Calculated properties

At the r2SCAN+rVV10 level, clean Si-Co-Si trilayer-terminated CoSi2(111) with adsorbed SiH3(NiPr2) (coverage 0.91 per nm², reacted: split into SiC6H16N (on Co and Si) and H (on Co and Si), 1 Si-H bond opened) (remark: not checked against measurements; other products may be lower) shows a reaction energy for chemisorption from the gas, with reaction at the surface (negative = exothermic) of -2.14 eV. At the ωB97M-V//r2SCAN+rVV10 level, acetylacetone (enol) adsorbed on α-cristobalite SiO2(101) with 4.9 F per nm² (coverage 0.61 per nm², intact) (remark: not checked against measurements) shows an adsorption energy, defined as E(adsorbate/surface) − E(surface) − E(free adsorbate) of -0.59 eV. According to r2SCAN+rVV10, one In atom on free-standing graphene with a divacancy rebuilt as three pentagons and three heptagons (remark: this method missed its lab check) has an adsorption energy at the most stable site, relative to the isolated atom (positive = bound) of 2.29 eV, an E_TS (through-sheet penetration, free atom = 0) of 4.90 eV, an energy change on moving one In atom from the bulk to its most stable site of 0.36 eV, a transition-state energy for passing through the sheet, relative to bulk In of 7.54 eV, an energy at the most stable site relative to an adatom on the pristine sheet of -1.35 eV and a transition-state energy for passing through the sheet, relative to an adatom on the pristine sheet of 5.84 eV. According to ωB97M-V//ωB97X-D3(BJ), the gas-phase dissociation PMe3 → PMe2 + CH3 (remark: not checked against measurements) has a BDE(0 K) of 3.15 eV. According to r2SCAN, O impurity at the Σ9 (221)[1-10] symmetric tilt grain boundary in face-centered cubic Rh (solute coverage of one atom per 0.87 nm²) (remark: this method missed its lab check) has a ΔE_seg for the lowest-energy segregation site, bulk Rh interstitial reference (negative = attractive) of -0.99 eV. According to PBE0-D3(BJ)//ωB97X-D3(BJ), the gas-phase dissociative ionization e⁻ + Mn(O2CH) → Mn + O2CH⁺ (rearranged) + 2 e⁻ (remark: not checked against measurements) has a thermodynamic energy threshold E_thr at 0 K of 11.51 eV. According to optB88-vdW//rev-vdW-DF2, CH3NCH* → CH3NC* + H* on Cu(111) (remark: not checked against measurements) has a reaction energy with each species adsorbed separately of 0.12 eV. According to HSE06 on r2SCAN geometries, the CTB on (111) in cubic Ge (Fd-3m) (3% tensile strain normal to the plane, including the work done against the constant normal stress, periodic repeat of 34 Å) (remark: not checked against measurements) has a computed band gap of the perfect crystal of 0.330 eV.